Simulation summary

We ran r2SCAN+rVV10 on the band of the Si-O stretch of OH bonded to Si (mixed with the bend of OH bonded to Si; motion of the slab's own bonds; 4 modes per cell) at the reacting site before the step O-H* + Si(nPr)(OMe)3 → O-Si(nPr)(OMe)2* + MeOH on α-cristobalite SiO2(101) surface with 4.9 single silanol groups per nm² (1.6 nm² cell) (remark: such values missed their lab check in r2SCAN+rVV10) and found that its intensity-weighted mean harmonic frequency is 911 cm-1.
When a 4-atom Mg cluster on bare TiN(111), ending in Ti (unreacted with the surface) is calculated with RPBE (remark: the same calculation in r2SCAN+rVV10 missed its lab check; the slab's magnetism may be an artefact), the energy of the heaped or upright form less the flat-lying form is 1.19 eV.
We ran r2SCAN on a native O interstitial neighboring a native O interstitial in cubic indium sesquioxide (charge 0, atom: O with 1 O at 1.49 Å and 3 In at 2.13 to 2.22 Å, bonded to the defect's own O) and found that its ground-state q_Bader(O) is -0.74 e and its shift in the QTAIM atomic charge of O from its value in the defect-free crystal is 0.55 e.
When TiCl4 on pristine rutile-type TiO2(110) (coverage 0.87 per nm², intact) is calculated with r2SCAN+rVV10 (remark: at best metastable, as a reacted form is lower in r2SCAN+rVV10), the surface distortion energy is 0.04 eV, the E_def(adsorbate) is 0.02 eV, the interaction energy between the distorted adsorbate and distorted surface is -0.83 eV, the nonlocal dispersion contribution to the adsorption energy is -0.43 eV, the ZPE change on adsorption is 0.02 eV and the highest-frequency harmonic mode of the adsorbate is 515 cm-1.
When a C atom (bonded to 3 C and N) of intact adsorbed tBuNH2 on bare CoSi2(111) slab whose topmost trilayer is Si–Co–Si (coverage 0.91 per nm²) is calculated with r2SCAN ΔSCF on r2SCAN+rVV10 geometries (remark: not checked against measurements), the core-level C 1s binding-energy shift (relative to C bonded to N and 3 C in gaseous tBuNH2, after adding the adsorbate-free surface's work function) is 0.40 eV, the initial-state part of the C 1s shift (relative to C bonded to N and 3 C in gaseous tBuNH2, after adding the adsorbate-free surface's work function) is 2.32 eV and the final-state (screening) part of the C 1s shift (relative to C bonded to N and 3 C in gaseous tBuNH2, after adding the adsorbate-free surface's work function) is -1.92 eV.
When the F_O defect in a-In-Zn-O (In/Zn = 5/1) (at an O site originally bonded to In at 2.04 Å, In at 2.06 Å, In at 2.08 Å, Fermi level at the conduction band minimum, against ½F2 and ½O2) is calculated with DD-PBE0 (remark: a learned potential made the glass; not checked against measurements; one site in one model; a lower form of another sort isn't counted), the energy of formation for charge state +1 is -1.29 eV.
When a Zn atom (with a share of the trapped electrons; neighbours O at 1.94, 2.01 and 2.03 Å; nearest metal In at 2.53 Å; 4.33 Å from the defect) at interstitial H (charge -1; as a hydroxyl; nearest metals Zn at 2.6 Å, In at 2.7 Å, In at 2.7 Å, Zn at 2.9 Å and In at 2.9 Å) in amorphous In-Ga-Zn-O (In:Ga:Zn = 2:1:2) is calculated with r2SCAN (remark: not checked against measurements; a learned potential made the glass; it may ionize in a larger cell; metals trap two of the electrons, and in HSE06 such forms are almost never as stable as charge +1; without the cell's charged background, about 0.2 eV higher per unit of positive charge; with the core hole its sign may differ), the Zn 1s BE shift (initial state only) vs. mean Zn BE of the defect-free film is 0.36 eV and the initial-state Zn 1s core-level binding energy shift relative to the same atom in the defect-free structure is 0.14 eV.
We ran HSE06 on r2SCAN geometries on an O atom (bonded to 1 In, 1 Ga and 2 Zn at 1.95 to 2.23 Å) in a-InGaZnO4 (cooling rate 270 K/ps) (defect-free, quenched sample 4) (remark: such values missed their lab check; a learned potential made the glass) and found that its ¹⁷O quadrupole coupling constant (C_Q) is 2.73 MHz.
When a surface Al atom (bonded to 3 O, and to N of the adsorbate; 0.4 Å above the adsorbate-free surface's top heavy atom) beside intact adsorbed SiMe3(NHSiMe3) on clean α-Al2O3(0001) (coverage 0.73 per nm²) is calculated with HSE06 ΔSCF on r2SCAN+rVV10 geometries (remark: its lab check passed, but had no case like this), the XPS chemical shift of Al 2p3/2 from the substrate component is -0.25 eV.
We ran optB88-vdW//rev-vdW-DF2 on BBB* ⟶ B2* + B* at the Si-terminated (011) facet of RhSi (MnP structure type, lattice constants b < a < c) (remark: not checked against measurements) and found that its ΔE of reaction with adsorbates at infinite separation is 0.71 eV.
We ran r2SCAN on an O atom (bonded to 1 Ga and 2 Zn; 3.25 Å from the defect) at an O vacancy (charge +2; the missing O was bonded to 1 In, 1 Ga and 2 Zn; nearest metals Zn at 1.8 Å, In at 2.3 Å, Zn at 2.5 Å, Zn at 3.0 Å and Ga at 3.1 Å) in amorphous In-Ga-Zn oxide (In:Ga:Zn = 1:1:2) (remark: such values missed their lab check; a learned potential made the glass; includes a lasting rearrangement of the glass) and found that its ¹⁷O quadrupole coupling constant (C_Q) is 4.42 MHz and its η_Q is 0.47.
We ran scalar-relativistic r2SCAN on an isolated pair of neutral F and Br atoms (lowest electronic state found, spin-unrestricted) and found that its net number of unpaired electrons at 0.5 Å is 2, its net number of unpaired electrons at 0.6 Å is 0.00, its net number of unpaired electrons at 0.7 Å is 0.00, its net number of unpaired electrons at 0.8 Å is 0.00, its net number of unpaired electrons at 0.9 Å is 0.00 and its net number of unpaired electrons at 1 Å is 0.00.
When two H sitting in one O vacancy of amorphous In-Ga oxide having In:Ga = 1:5 is calculated with HSE06 (remark: a learned potential made the glass; not checked against measurements; the RPA puts such levels lower in energy), the site-to-site variation (standard deviation) of the +2/0 defect level is 0.25 eV and the standard deviation among sites of the charge-state transition level (+2/0), after any energetically downhill hop in either charge state is 0.27 eV.
When HfCl4 adsorbed on the clean β-Ga2O3(010) surface (coverage 0.73 per nm², reacted: split into HfCl3 (on Ga and O) and Cl (on Ga), 1 Hf-Cl bond opened) is calculated with rev-vdW-DF2//r2SCAN+rVV10 (remark: not checked against measurements; the surface is metastable, as it has a lower form; other products may be lower), the reactive chemisorption energy, gas-phase reference (negative = exothermic) is -3.88 eV.
When a single gas-phase pair of neutral O and Mo atoms (lowest electronic state found, relative to the separate atoms) is calculated with scalar-relativistic PBE0 (remark: not checked against measurements), the pair potential V(r) at r = 0.15 Å is 11007.6 eV, the pair potential V(r) at r = 0.2 Å is 6469.0 eV, the pair potential V(r) at r = 0.25 Å is 4067.4 eV, the pair potential V(r) at r = 0.3 Å is 2657.9 eV, the pair potential V(r) at r = 0.35 Å is 1803.6 eV and the pair potential V(r) at r = 0.4 Å is 1269.4 eV.
When arsenic-doped 4H-SiC (P6_3mc) containing 1.3×10²¹ cm⁻³ of substitutional As_C (2.78% of that sublattice) (periodic array of neutral dopants, site beside 4 Si (hexagonal), at the undoped r2SCAN lattice, site symmetry 3m, no spin-orbit coupling) is calculated with r2SCAN (remark: not checked against measurements; another form is close in energy, and other methods may prefer it), the doping shift ΔE_v of the lowest-energy component of the split VB edge is -0.432 eV, the Bloch spectral weight of the lowest level of the split VBM is 12 %, the energy shift upon doping of the second-lowest component of the split valence band maximum is 0.090 eV and the spectral weight w of the second-lowest-lying state split from the VB edge is 85 %.
When carbon displaced off-center from the molybdenum lattice site in Mo3Al8 (space group No. 12) (the 2a Mo site, cell with β = 101°) is calculated with r2SCAN (remark: another form has nearly the same energy), the ΔV_rel, 220-site supercell is -3.2 Å³, the nearest defect atom–Al distance is 2.02 Å and the Δr(C), displacement of the defect atom from the site centre is 1.22 Å.
We ran transition-state theory on optB88-vdW//r2SCAN+rVV10 on the reaction C5H7O2* + H2O → Hacac + OH* at a full inhibitor layer of acetylacetone (enol) (bound by Hacac + OH* → C5H7O2* + H2O; 2.8 per nm²) on Cu2O(100) with 5.6 bridging OH per nm² (a model of copper's native oxide) (1.43 nm² cell, gas at 10 Pa) (remark: r2SCAN+rVV10 missed its lab check on layers' densities and losses; a higher saddle may lie on the way; the saddle covers only part of the step; the top comes before the co-reactant splits) and found that its Arrhenius parameter E_a for the rate constant from the adsorbed state at 250 °C is 0.91 eV, its log10(k/s⁻¹) from the adsorbed state at 250 °C is 3.7, its log10 of the reverse rate constant in s⁻¹ at 250 °C is 4.2 and its log10 of the reaction probability at 250 °C is -8.8.
We ran LAK + Landauer transport on the fcc Cu(111) / bcc Mo(110) junction (listed from the bottom up, matched at 11:9 surface cells, strained by up to 1%, each crystal's close-packed rows turned from the last one's by 5°) (remark: the same calculation in r2SCAN missed its lab check; an idealized interface) and found that its ASR (area-specific resistance) is 1.48 fΩ m², its electron reflection coefficient R (mean), bottom Cu side incidence is 62.1 %, its mean electron reflection probability for incidence from the upper Mo is 62.9 % and its conductance per area from the Landauer formula is 0.4210 ×10¹⁵ S/m².
We ran PBEsol ΔSCF on r2SCAN+rVV10 geometries on an O atom (bonded to C, and to Ti of the surface) of intact adsorbed CO on clean C54 TiSi2(001) surface (coverage 0.64 per nm²) (remark: its lab check passed, but had no case like this; the thin slab distorts; the surface is metastable, as it has a lower form) and found that its O 1s binding energy (referenced to the Fermi level, calibrated to one measured line) is 530.79 eV.
We ran vdW-DF2 on CpH adsorbed on bare RuAl(110) (coverage 1.00 per nm², intact) (remark: the same calculation in r2SCAN+rVV10 missed its lab check) and found that its energy of adsorption, negative when adsorption is favorable is -0.78 eV.
When the reaction Ti(CH3)2(Cp)* → Ti(CH3)(Cp)* + CH3* on Al-terminated Al3Ti(110) is calculated with r2SCAN+rVV10//rev-vdW-DF2 (remark: the same calculation in rev-vdW-DF2 missed its lab check; may include the slab's own magnetism), the activation barrier relative to the adsorbed reactant is 0.11 eV.
When an In atom (neighbours O at 2.08, 2.10, 2.12, 2.17 and 2.18 Å; nearest metal In at 3.09 Å; 4.69 Å from the defect) at an O vacancy (charge +1; the missing O was bonded to 4 Zn; nearest metals Zn at 1.8 Å, Zn at 1.8 Å, Zn at 1.9 Å, Zn at 2.1 Å and Ga at 3.4 Å) in amorphous In-Ga-Zn-O (In:Ga:Zn = 5:1:6) is calculated with r2SCAN (remark: a learned potential made the glass; it may ionize in a larger cell; this form is never the stable one in HSE06), the atomic s spin population ρ_s in the PAW sphere is 0.004 electrons, the p-orbital spin population in the atom's PAW sphere is 0.003 electrons and the d-orbital spin population in the atom's PAW sphere is 0.001 electrons.
When H adatom on Rh(111) precovered with 7.0 SiCl per nm² (1.01 nm² cell) is calculated with RPBE//rev-vdW-DF2 (remark: the same calculation in rev-vdW-DF2 missed its lab check on clean surfaces), the H2(g)-referenced formation energy is -0.23 eV and the adsorption energy penalty vs. the clean surface (positive = weaker binding) is 0.14 eV.
We ran LAK on r2SCAN geometries on tin-doped 4H-SiC (P6_3mc) containing 1.0×10²¹ cm⁻³ of substitutional Sn_C (2.08% of that sublattice) (periodic array of neutral dopants, site beside 4 Si (hexagonal), at the undoped r2SCAN lattice, site symmetry 3m, no spin-orbit coupling) (remark: not checked against measurements; another form is close in energy, and other methods may prefer it) and found that its M_rms·V_cell for dopant scattering of electrons (q = 1.18 Å⁻¹, states 0.00 eV from E_c) is 70 eV Å³.
We ran HSE06 on r2SCAN+rVV10 geometries on zinc blende AlN with Ca on 4.17% of the cation sites and V on 2.08% of the cation sites (stress-free, one quasi-random Al45Ca2VN48 cell) (remark: this method missed its lab check) and found that its theoretical E_gap (counting any defect levels) is 1.88 eV.
When a shorted capacitor of tetragonal (P4mm) PbTiO3 (001) between Pt(001) electrodes (17 cation planes thick, ending in TiO2, fcc Pt strained to fit the film, abrupt single-domain model, with Zr in place of all the outermost cations at its top interface, at the top electrode) is calculated with PBEsol with a finer k-mesh on r2SCAN+rVV10 geometries (remark: the same calculation in r2SCAN+rVV10 missed its lab check; a band edge is near the Fermi level in r2SCAN+rVV10, so carriers may spill into the film; includes any change in the interface's bonding), the electron barrier change ΔΦ_n upon polarization switching (away from the electrode minus toward it) is -1.10 eV.
We ran B3LYP-D4/C-PCM on the first transition state in the aqueous cleavage of the Si-C bond of Si(OH)3-CH3 (a cluster model of a low-k organosilicate) by acid hydrolysis with H3O⁺ (3 further explicit waters, etchant at 1 mol/L, dissociative path; at this point: Si-C breaks and H transfer) and found that its Si(central)–C(leaving) bond length is 1.994 Å and its absolute value of the imaginary frequency is 615 cm-1.
We ran transition-state theory on rev-vdW-DF2//r2SCAN+rVV10 on the reaction H2 → H* + H* on bare Cu(110) (1.08 nm² cell, gas at 10 Pa) (remark: r2SCAN+rVV10 missed its lab check on barriers; assumes that the H is carried off) and found that its log10 of the net rate per site in s⁻¹ at 150 °C, ignoring competing reactions is -2.3, its log10 of the net rate per site in s⁻¹ at 250 °C, ignoring competing reactions is -1.3, its log10 of the net rate per site in s⁻¹ at 350 °C, ignoring competing reactions is -0.5 and its log10 of the net rate per site in s⁻¹ at 450 °C, ignoring competing reactions is 0.0.
When gaseous GeH3(vinyl) (name: vinylgermane) is calculated with ωB97X-D3(BJ), the distance from central Ge to ligand H is 1.535 Å, the distance from central Ge to ligand C is 1.938 Å, the smallest ∠(C–Ge–H) is 108 degrees, the widest C–Ge–H angle is 111 degrees, the smallest ∠(H–Ge–H) is 108 degrees and the largest angle subtended at Ge by two H atoms is 110 degrees.
When the aqueous equilibrium [Ta(C2H3O2)(OH)4(H2O)] + C2H4O2 ⇌ [Ta(C2H3O2)2(OH)3] + 2 H2O (ligand, in any protonation state: acetate) is calculated with ωB97M-V/SMD//B3LYP-D4 with 12 explicit outer waters (remark: not checked against measurements, and ωB97M-V/SMD's mean absolute error on binding constants is 1.8 log units), the log K at 25 °C is -0.4 and the ΔG°_rxn(25 °C) is 2.2 kJ/mol.
When a vacancy of F next to interstitial H in CaF2 (space group Fm-3m) (charge 0, atom: Ca with 1 H at 2.35 Å and 7 F at 2.35 to 2.36 Å, 2.4 Å from the defect) is calculated with r2SCAN (remark: the H fills the vacancy), the ground-state q_Bader(Ca) is 1.67 e and the shift in the QTAIM atomic charge of Ca from its value in the defect-free crystal is -0.02 e.